UO2(SeO3) (P2_1/m), (10-1) face, outermost layer 2 O, subsurface O2Se by r2SCAN+rVV10 -> filled surface states above valence top 0.70 eV, tensile surface stress averaged over directions 0.5 N/m
CsTh2(PO4)3 (C2/c), (110) face, outermost layer O (out of PO), subsurface 2 O, Cs, P (out of PO) and O by DFT-r2SCAN -> filled surface states above valence top 0.99 eV, empty surface states below conduction bottom 0.24 eV, tensile surface stress averaged over directions 0.8 N/m
8H-ZnS (P6_3mc), (21-30) face, outermost layer ZnS (out of Zn3S3), subsurface Zn2S2 (out of Zn3S3) and Zn2S2 by DFT-r2SCAN -> filled surface states above valence top 0.44 eV, tensile surface stress averaged over directions 0.1 N/m
ZnB2O4 (C2/c), (010) face, outermost layer 2 O, subsurface Zn and 2 B by DFT-r2SCAN -> filled surface states above valence top 0.74 eV, empty surface states below conduction bottom 0.24 eV, tensile surface stress averaged over directions 1.8 N/m
Ba4Ta2O9 (P6_3/m), (10-10) face, outermost layer 2 Ba (out of Ba2Ta2), subsurface 2 O, O, O, 2 Ta (out of Ba2Ta2) and 2 O by DFT-r2SCAN -> filled surface states above valence top 0.42 eV, tensile surface stress averaged over directions 0.8 N/m
SnP2O7 (P-1), (001) face, outermost layer O, subsurface PO by DFT-r2SCAN -> filled surface states above valence top 0.12 eV, empty surface states below conduction bottom 0.78 eV, tensile surface stress averaged over directions 2.0 N/m
BaCu2O3 (Cmmm), (111) face, outermost layer O, subsurface Cu by DFT-r2SCAN -> filled surface states above valence top 0.13 eV, empty surface states below conduction bottom 0.19 eV, tensile surface stress averaged over directions 0.6 N/m
Dy2O2(SO4) (C2/c), (310) face, outermost layer O, subsurface 4 O by DFT-r2SCAN (remark: 4f levels left out) -> filled surface states above valence top 0.39 eV, empty surface states below conduction bottom 0.29 eV, tensile surface stress averaged over directions 2.1 N/m
PrAl3(BO3)4 (C2/c), (10-2) face, outermost layer O (out of 3 O), subsurface a half-occupied layer of B4O6, 2 O (out of 3 O) and PrAl3 by DFT-r2SCAN (remark: 4f levels left out) -> filled surface states above valence top 1.41 eV, empty surface states below conduction bottom 0.29 eV, tensile surface stress averaged over directions 0.1 N/m
Ba2CaIn2P4 (C2/m), (010) face, outermost layer Ba2CaIn2P4, subsurface Ba2CaIn2P4 by r2SCAN+rVV10 -> filled surface states above valence top 0.18 eV, empty surface states below conduction bottom 0.40 eV, tensile surface stress averaged over directions 0.9 N/m
xenotime HoPO4, (101) face, outermost layer Ho, subsurface 2 O by DFT-r2SCAN (remark: 4f levels left out) -> filled surface states above valence top 0.39 eV, empty surface states below conduction bottom 1.99 eV, tensile surface stress averaged over directions 0.9 N/m
Ba2La(CO3)3F (P2_1/m), (013) face, outermost layer F, subsurface 4 O by DFT-r2SCAN -> filled surface states above valence top 0.22 eV, empty surface states below conduction bottom 0.64 eV, tensile surface stress averaged over directions 0.7 N/m